Calculated properties

[r2SCAN+rVV10] a free-standing (001) film of 6 cation layers cut from polar orthorhombic (Pca21) ZrO2, polar axis c, with 1 × (O replaced by N on the positive face and H⁺ added on the negative face) per 27 Å² cell (remark: not checked against measurements): film-center polar displacement along the bulk polar direction divided by the bulk polar displacement = 109 %, magnitude of the in-plane cation–anion polar displacement at the film center = 0.015 Å, mid-slab polar offset of cations from anions in the direction of the positive surface = 0.316 Å
[r2SCAN+rVV10] polar o-phase (Pca21) HfO2 (101) film with 8 layers of metal ions and vacuum on both sides, polarization along c, NH substituted for O on both surfaces, 3 per surface per 36 Å² cell (remark: not checked against measurements; it may have no barrier to the lower form; only metastable): film-center polar displacement along the bulk polar direction divided by the bulk polar displacement = 48 %, magnitude of the in-plane cation–anion polar displacement at the film center = 0.148 Å, mid-slab polar offset of cations from anions in the direction of the positive surface = 0.054 Å
[r2SCAN+rVV10] polar o-phase (Pca21) Hf0.5Zr0.5O2 (101) film with 12 layers of metal ions and vacuum on both sides, P ∥ c, alt. Hf/Zr planes, 1×2 cell, 1 O²⁻ per 74 Å² relocated from (−) face to (+) face (remark: not checked against measurements): film-center polar displacement along the bulk polar direction divided by the bulk polar displacement = 106 %, magnitude of the in-plane cation–anion polar displacement at the film center = 0.217 Å, mid-slab polar offset of cations from anions in the direction of the positive surface = 0.218 Å